Computed values

We ran r²SCAN on the 15 O atoms (those within 4 Å of the defect) at an O vacancy with one H 2.3 Å away (charge -1; as H on metal; the missing O was bonded to 1 In, 1 Ga and 1 Zn; the metals nearest to the vacant site are Ga at 1.6 Å, In at 1.8 Å, Zn at 2.6 Å, Zn at 2.9 Å and Ga at 3.4 Å) in non-crystalline In–Ga–Zn oxide with [In]:[Ga]:[Zn] = 2:1:1 (remark: not checked against measurements; a learned potential made the glass; metals trap two of the electrons, and in HSE06 such forms are almost never as stable as charge +1; without the cell's charged background, about 0.2 eV higher per unit of positive charge) and found that its mean initial-state ΔEB(O 1s) relative to the same atoms with no defect is -0.12 eV.

We ran r²SCAN on the 11 non-hydroxyl O atoms (those within 4 Å of the defect) at interstitial H (charge +1; as a hydroxyl; nearest metals Zn at 2.4 Å, In at 2.5 Å, Zn at 2.5 Å, In at 2.6 Å and Zn at 3.0 Å) in amorphous In-Zn oxide (In:Zn = 1:3) (remark: not checked against measurements; a learned potential made the glass; without the cell's charged background, about 0.2 eV higher per unit of positive charge) and found that its mean initial-state ΔEB(O 1s) relative to the same atoms with no defect is 0.04 eV.

We ran r²SCAN on the 13 non-hydroxyl O atoms (those within 4 Å of the defect) at interstitial H (charge +1; as a hydroxyl; nearest metals Ga at 2.4 Å, In at 2.6 Å, In at 2.7 Å, In at 2.8 Å and In at 3.1 Å) in amorphous oxide of In and Ga in the atomic ratio 3:1 (remark: not checked against measurements; a learned potential made the glass; without the cell's charged background, about 0.2 eV higher per unit of positive charge) and found that its mean initial-state ΔEB(O 1s) relative to the same atoms with no defect is 0.14 eV.

When the model's 24 O atoms bonded to two Si in the amorphous SiO2 on the channel's upper face in a stack of HfO2/SiO2 on strained Si0.5Ge0.5(001) lattice-matched in plane to Si is calculated with PBEsol on HSE06 geometries (remark: atoms' shifts narrowly missed their lab check; one small model of the interface; the alloy is an ordered stand-in), the average oxygen 1s binding-energy shift without final-state effects, measured from the mean line position inside the amorphous SiO2 on the channel's upper surface is 0.00 eV, the lowest oxygen 1s binding-energy shift without final-state effects, measured from the mean line position inside the amorphous SiO2 on the channel's upper surface is -0.24 eV and the maximum initial-state O 1s core-level shift relative to the mean line inside the amorphous SiO2 on the upper face of the channel is 0.41 eV.

When the 12 O atoms (those within 4 Å of the defect) at an O vacancy (charge 0; the missing O was bonded to 2 Ga and 1 Zn; nearest metals Ga at 1.5 Å, Ga at 1.5 Å, Zn at 2.3 Å, Ga at 2.9 Å and Ga at 3.3 Å) in amorphous oxide of Ga and Zn in the atomic ratio 2:1 is calculated with r²SCAN (remark: not checked against measurements; a learned potential made the glass), the mean initial-state ΔEB(O 1s) relative to the same atoms with no defect is 0.02 eV.

When the 10 non-hydroxyl O atoms (those within 4 Å of the defect) at interstitial H (charge +1; as a hydroxyl; nearest metals Zn at 2.4 Å, Zn at 2.6 Å, Zn at 2.6 Å, Zn at 2.8 Å and Zn at 2.9 Å) in amorphous oxide of In and Zn in the atomic ratio 1:5 is calculated with r²SCAN (remark: not checked against measurements; a learned potential made the glass; includes a lasting rearrangement of the glass; without the cell's charged background, about 0.2 eV higher per unit of positive charge), the mean initial-state ΔEB(O 1s) relative to the same atoms with no defect is -0.10 eV.

We ran r²SCAN on the 12 non-hydroxyl O atoms (those within 4 Å of the defect) at interstitial H (charge +1; as a hydroxyl; nearest metals Zn at 2.4 Å, Zn at 2.5 Å, Zn at 2.6 Å, Ga at 2.9 Å and Zn at 3.2 Å) in non-crystalline In–Ga–Zn oxide with [In]:[Ga]:[Zn] = 2:1:3 (remark: not checked against measurements; a learned potential made the glass; includes a lasting rearrangement of the glass; without the cell's charged background, about 0.2 eV higher per unit of positive charge) and found that its mean initial-state ΔEB(O 1s) relative to the same atoms with no defect is 0.02 eV.

When the 11 O atoms (those within 4 Å of the defect) at an O vacancy (charge +2; the missing O was bonded to 2 In and 2 Zn; nearest metals Zn at 2.2 Å, In at 2.5 Å, Zn at 2.6 Å, In at 2.6 Å and Zn at 3.3 Å) in amorphous In-Zn oxide (In:Zn = 1:2) is calculated with r²SCAN (remark: not checked against measurements; a learned potential made the glass; without the cell's charged background, about 0.2 eV higher per unit of positive charge), the mean initial-state ΔEB(O 1s) relative to the same atoms with no defect is 0.28 eV.

We ran PBEsol on HSE06 geometries on the model's 2 O atoms bonded to three Al and one Zn in the amorphous Al2O3 in a stack of amorphous In3GaZn2O8 capped with amorphous Al2O3 (remark: atoms' shifts narrowly missed their lab check; one small model of the interface) and found that its average O 1s binding-energy shift in the initial-state approximation, referenced to the mean of the oxygen atoms inside the amorphous Al2O3 is 0.18 eV, its minimum initial-state O 1s core-level shift relative to the mean line inside the amorphous Al2O3 is 0.17 eV and its highest initial-state O 1s binding energy shift with respect to the average inside the a-Al2O3 is 0.18 eV.

We ran r²SCAN on the 12 O atoms (those within 4 Å of the defect) at an O vacancy (charge 0; the missing O was bonded to 1 In, 1 Ga and 2 Zn; nearest metals Zn at 1.6 Å, Zn at 1.7 Å, In at 2.2 Å, Ga at 2.4 Å and Zn at 2.8 Å) in non-crystalline In–Ga–Zn oxide with [In]:[Ga]:[Zn] = 1:3:6 (remark: not checked against measurements; a learned potential made the glass) and found that its mean initial-state ΔEB(O 1s) relative to the same atoms with no defect is 0.04 eV.

We ran r²SCAN on the 11 O atoms (those within 4 Å of the defect) at an O vacancy (charge +2; the missing O was bonded to 1 In and 2 Ga; nearest metals Ga at 2.2 Å, In at 2.3 Å, Ga at 2.7 Å, Ga at 2.9 Å and Ga at 3.3 Å) in amorphous In-Ga oxide (In:Ga = 1:5) (remark: not checked against measurements; a learned potential made the glass; without the cell's charged background, about 0.2 eV higher per unit of positive charge) and found that its mean initial-state ΔEB(O 1s) relative to the same atoms with no defect is 0.40 eV.